| Compound | Symmetry | Method | Density [g/cm³] | Energy above competing phases [meV/atom] | Cohesive energy [eV/atom] | States at Fermi level [per eV per atom] |
|---|---|---|---|---|---|---|
| ZrTaSb | I4/mmm | DFT (r2SCAN) | 10.35 | 16 | 5.91 | 0.46 |